Formula	Symmetry	System	Theory	Calculated band gap [eV]	measured
Mg3HfTi2Ag6	Cmmm	+2% uniaxial strain along [100], other dimensions held	hybrid DFT (HSE06)	0.0	-
Li3BiSe4	I-42m	-	hybrid DFT (HSE06)	1.4	-
Pt3S5Se	R3	-	hybrid DFT (HSE06)	1.1	-
Ni12AlP3	P4/mmm	(100) in-plane biaxial strain of -0.8%	DFT (r2SCAN)	0.0	-
MgHg5SeTe5	P3m1	-2.25% uniaxial deformation along [1-100], cell otherwise fixed	DFT (r2SCAN)	0.0	-
Li3In	I4/mmm	-	HSE12s	0.0	-
ordered GaP0.75As0.25	I-42m	-	hybrid DFT (HSE06)	2.1	GaP0.75As0.25 (alloy, F-43m): band gap 2.12 eV (300 K, indirect, single-crystal epitaxial film, optical measurement)
SrWF6	P312	-	DFT-LDA	0.0	-